Simulation summary

At the hybrid DFT (HSE06) level, rhombohedral FeSc2AlO6 in R3, No. 146 shows a volume of 10.4 Å³ per atom. At the DFT (r2SCAN) level, trigonal Sr8Zn15SiP16 (10-11) in P3m1, No. 156 shows a surface energy of 0.44 J/m². According to DFT (r2SCAN), hexagonal Ru2B3 in P6_3/mmc, No. 194 has a bulk modulus of 316 GPa. According to DFT (r2SCAN), cubic Y2AgGa (211) in Fm-3m, No. 225 has a work function of 3.33 eV. At the hybrid DFT (HSE06) level, La3GdW6O23S in P1 shows a calculated band gap of 3.78 eV. At the r2SCAN+U, at the ground state's structure level, orthorhombic Rb2GdScO4 in Pnnm, No. 58 shows an estimated depth of Ce³⁺'s 5d level below the conduction band of 0.25 eV. According to DFT (r2SCAN), Zn2SnGeP4 in I-4 has a formation energy of -0.28 eV per atom. At the r2SCAN+rVV10 level, the (100) surface of cubic MnTe (manganese telluride) in F-43m, No. 216 (another cut) (remark: may be polar) shows a surface energy of 1.52 J/m². At the r2SCAN+U level, monoclinic AgMo2(PO4)3 in C2, No. 5 shows a density of 3.97 g/cm³ and an energy above competing phases of 1 meV/atom. According to hybrid DFT (HSE06), monoclinic Zn7PdSb16F64 in C2/m, No. 12 has a calculated band gap with spin-orbit coupling of 2.73 eV. At the DFT (r2SCAN) level, triclinic Sc4Sn3O12 in P-1, No. 2 shows a density of 5.48 g/cm³, an energy above competing phases of 30 meV/atom and a cohesive energy of 6.04 eV/atom. According to G0W0 from HSE06 (with r2SCAN's spin-orbit coupling added), Rb3AlO3 in C2/m (start: HSE06) has a least direct gap by G0W0 from HSE06 with spin-orbit coupling of 5.87 eV and an excess of the least direct gap over the band gap by G0W0 from HSE06 with spin-orbit coupling of 0.00 eV. According to DFT (r2SCAN), the (101) surface of CdZn3(NH2)2F6 in Pmn21 has a surface energy of 0.30 J/m². At the DFT (r2SCAN) level, Ca3Cd2As2Se2 in R-3m shows a formation energy of -1.44 eV per atom. According to DD-RSH-CAM with spin-orbit coupling, cubic Bi12SnO20 in I23, No. 197 has a calculated excess of the least direct gap over the band gap by DD-RSH-CAM of 0.26 eV. At the r2SCAN+U level, orthorhombic LiAg3W2O8 in Pnnm, No. 58 shows a mass that the first step gives off as O2 of 1.9 %. At the DFT (r2SCAN) level, triclinic Na2SrLa2CdTe2O12 in P1, No. 1 shows a magnetic moment of 0.00 μB per atom. At the DFT (r2SCAN) level, orthorhombic CsZr28Se30 in Pmm2, No. 25 shows a density of 6.68 g/cm³, an energy above competing phases of 26 meV/atom, a cohesive energy of 5.54 eV/atom and a states at Fermi level of 0.18 per eV per atom. According to DFT (r2SCAN), tetragonal LaIr2Al9 in I4_1/amd, No. 141 has a volume of 16.7 Å³ per atom. According to DFT (r2SCAN), monoclinic NaSc8(NH)(NH2)3F20 in Pm, No. 6 has a magnetic moment of 0.00 μB per atom. At the r2SCAN+rVV10 level, triclinic C6H12P6O2N8Cl6 in P-1, No. 2 shows a shear modulus of 6 GPa and a Young's modulus of 16 GPa. According to DEVSIM, from AMSET on r2SCAN's bands, cubic Dy3ScS6 in Ia-3, No. 206 (carriers: electrons, level: amset, length: 16, thickness: 5, oxide: 1, gates: 2, supply: 0.7, off: -8) has an on-current of the n-type transistor of 612 μA/μm. At the DFT (r2SCAN) level, rhombohedral BaMgO2 in R-3m, No. 166 shows a bulk modulus of 99 GPa. According to DFT (r2SCAN), Ca18Ac9P8NBr36 in P3m1 has a shear modulus of 8 GPa and a Young's modulus of 21 GPa.